[HSE06 on r2SCAN+rVV10 geometries] polar orthorhombic (Pca21) HfO2 with Ca on 6.25% of the cation sites and compensating vacancies on 3.12% of the O sites, clamped to the polar phase's (111) plane at 0% biaxial strain, in its own lowest orientation, one quasi-random Hf30Ca2O62 cell (remark: not checked against measurements): energy referenced to the polar Pca21 film = 0.0 meV per formula unit
[LDA] lanthanum-doped tetragonal ZrO2 (space group P42/nmc) with La on 6.25% of its cation sites and compensating vacancies on 1.56% of its O sites, on a (001) polar-phase template at -1% epitaxial strain, in its own energetically favored orientation, one Zr30La2O63 quasirandom configuration (remark: the same calculation in r2SCAN+rVV10 missed its lab check): energy referenced to the polar Pca21 film = -14.6 meV per formula unit
[GGA-PBEsol] monoclinic (P21/c) HfO2 with Be on 3.12% of the cation sites and compensating vacancies on 1.56% of the O sites, clamped to the polar phase's (111) plane at 0% biaxial strain, in its own lowest orientation, one quasi-random Hf31BeO63 cell (remark: not checked against measurements; the monoclinic phase is strongly distorted): energy referenced to the polar Pca21 film = 20.9 meV per formula unit
[HSE06 on r2SCAN+rVV10 geometries] tetragonal (P42/nmc) HfO2 with La on 12.5% of the cation sites and compensating vacancies on 3.12% of the O sites, clamped to the polar phase's (001) plane at +2% biaxial strain, in its own lowest orientation, one quasi-random Hf28La4O62 cell (remark: the same calculation in r2SCAN+rVV10 missed its lab check; the polar phase is strongly distorted; the tetragonal cell is distorted, and is tetragonal only on average): energy referenced to the polar Pca21 film = -12.8 meV per formula unit
[HSE06 on r2SCAN+rVV10 geometries] N-doped monoclinic Hf0.5Zr0.5O2 (P21/c) with N on 3.12% of anion sites and charge-compensating vacancies on 1.56% of O sites, on a (001) polar-phase template at -2% epitaxial strain, in its own energetically favored orientation, one Hf16Zr16O61N2 quasirandom configuration (remark: not checked against measurements): energy referenced to the polar Pca21 film = -58.5 meV per formula unit
[r²SCAN] polar orthorhombic (Pca21) Hf0.5Zr0.5O2 with Sr on 3.12% of the cation sites and compensating vacancies on 1.56% of the O sites, clamped to the polar phase's (111) plane at 0% biaxial strain, in its own lowest orientation, one quasi-random Zr16Hf15SrO63 cell (remark: not checked against measurements): energy referenced to the polar Pca21 film = 0.0 meV per formula unit
[r²SCAN] tetragonal (P42/nmc) ZrO2 doped with 12.5 at.% Ti (cation basis), on a (001) polar-phase template at 0% epitaxial strain, in its own energetically favored orientation, one Zr28Ti4O64 quasirandom configuration (remark: the same calculation in r2SCAN+rVV10 missed its lab check; the tetragonal cell has distorted in this method): energy referenced to the polar Pca21 film = 5.7 meV per formula unit
[GGA-PBEsol] O-deficient, Mg-doped monoclinic Hf0.5Zr0.5O2 (P21/c), 6.25% of cation sites holding Mg and 3.12% of O sites empty for charge neutrality, on a (111) polar-phase template at 0% epitaxial strain, in its own energetically favored orientation, one Hf15Zr15Mg2O62 quasirandom configuration (remark: not checked against measurements; the monoclinic phase is strongly distorted): energy referenced to the polar Pca21 film = 28.9 meV per formula unit
[LDA] polar Pca2₁ phase of HfO2 with 6.25 cat.% Sn, on a (001) polar-phase template at -2% epitaxial strain, in its own energetically favored orientation, one Hf30Sn2O64 quasirandom configuration (remark: not checked against measurements): energy referenced to the polar Pca21 film = -23.5 meV per formula unit
[r²SCAN] monoclinic ZrO2 (P21/c), pinned to the (011) surface mesh of the polar phase at -1% biaxial strain, own lowest-energy film orientation (remark: not checked against measurements): energy referenced to the polar Pca21 film = 1.5 meV per formula unit
[HSE06 on r2SCAN+rVV10 geometries] O-deficient, Nd-doped monoclinic HfO2 (P21/c), 6.25% of cation sites holding Nd and 1.56% of O sites empty for charge neutrality, on a (111) polar-phase template at +2% epitaxial strain, in its own energetically favored orientation, one Hf30Nd2O63 quasirandom configuration (remark: not checked against measurements): energy referenced to the polar Pca21 film = 6.6 meV per formula unit
[GGA-PBEsol] polar Pca2₁ phase of ZrO2 with 6.25 cat.% Ce, on a (111) polar-phase template at +1% epitaxial strain, in its own energetically favored orientation, one Zr30Ce2O64 quasirandom configuration (remark: not checked against measurements): energy referenced to the polar Pca21 film = 0.0 meV per formula unit
[r²SCAN] yttrium-doped tetragonal HfO2 (space group P42/nmc) with Y on 6.25% of its cation sites and compensating vacancies on 1.56% of its O sites, on a (111) polar-phase template at -2% epitaxial strain, in its own energetically favored orientation, one Hf30Y2O63 quasirandom configuration (remark: the same calculation in r2SCAN+rVV10 missed its lab check; the tetragonal cell is distorted, and is tetragonal only on average): energy referenced to the polar Pca21 film = 18.3 meV per formula unit
[r2SCAN+rVV10] tetragonal (P42/nmc) HfO2 with Gd on 6.25% of the cation sites and compensating vacancies on 1.56% of the O sites, clamped to the polar phase's (111) plane at -1% biaxial strain, in its own lowest orientation, one quasi-random Hf30Gd2O63 cell (remark: this method missed its lab check; the tetragonal cell is distorted, and is tetragonal only on average): energy referenced to the polar Pca21 film = 29.7 meV per formula unit
[r²SCAN] lutetium-doped tetragonal ZrO2 (space group P42/nmc) with Lu on 6.25% of its cation sites and compensating vacancies on 1.56% of its O sites, on a (001) polar-phase template at 0% epitaxial strain, in its own energetically favored orientation, one Zr30Lu2O63 quasirandom configuration (remark: the same calculation in r2SCAN+rVV10 missed its lab check): energy referenced to the polar Pca21 film = 16.8 meV per formula unit
[LDA] antipolar orthorhombic (Pbca) HfO2 with La on 6.25% of the cation sites and compensating vacancies on 1.56% of the O sites, clamped to the polar phase's (111) plane at -1% biaxial strain, in its own lowest orientation, one quasi-random Hf30La2O63 cell (remark: not checked against measurements): energy referenced to the polar Pca21 film = -9.7 meV per formula unit